Calculations on a neutral cobalt-on-iridium antisite defect (CoIr) in IrCo3Ni4 in C2/m, no. 12 (supercell of 32 atoms) with optPBE-vdW yield a density of states within about 0.4 eV of the Fermi energy of 1.271 states/eV per atom, a spin polarization around the Fermi energy of -53.11 %, a total magnetization of the cell of 32.32 μ_B and a largest on-site spin moment of 1.674 μ_B. With hybrid DFT (HSE06), we obtain for IrNi2 in I4/mmm a calculated band gap of 0.00 eV. Calculations on a neutral chromium interstitial (Cr_{i}) in K3CrH6 in Fm-3m, no. 225 (supercell of 40 atoms) with hybrid DFT (HSE06) (remark: doubtful) yield a calculated widest band gap in the vicinity of the Fermi level of 0.890 eV. Calculations on a substitutional gallium impurity at the silicon site (GaSi) in Co2AlSi2 in P-3m1, no. 164 (on 1 of 18 sublattice sites) with DFT (PBEsol) yield a substitution energy E_sub of 0.68 eV. Calculations on a substitutional antimony impurity at the iridium site (SbIr) in Ba4IrO6 in R-3c, no. 167 (on 1 of 4 sublattice sites) with DFT (r2SCAN) yield a total magnetization of the cell of 2 μ_B and a largest on-site spin moment of 0.733 μ_B. Calculations on a neutral missing scandium atom (VSc) in ScZrRh6 in P4/mmm, no. 123 (relative to the pure elements, supercell of 32 atoms) with DFT (r2SCAN) yield a formation energy E_f of 4.74 eV. With DFT (LDA), we obtain for a neutral missing yttrium atom (VY) in Ba2YAuO6 in Fm-3m, no. 225 (relative to the pure elements, supercell of 40 atoms) (remark: doubtful: it includes the strain energy of another functional's geometry) a formation energy E_f of 13.11 eV. Calculations on Co2Pt2Rh3 in Cm, no. 8 with DFT (PBEsol) yield a net magnetic moment μ of 0.61 μB per atom.